rev-vdW-DF2 gives Ta((CH3)3CN)(N(CH3)2)3(NH2) adsorbed on N-terminated ε-TaN(10-11) a minimum adsorbate–surface Ta–N distance of 2.27 Å, a shortest bond from adsorbate Ta to surface Ta of 3.14 Å, a minimum adsorbate–surface N–Ta distance of 2.24 Å, a minimum adsorbate–surface H–Ta distance of 2.26 Å, a d(C–C) in the adsorbate of 1.54 Å and a largest Ta-N bond length inside the adsorbate of 2.55 Å.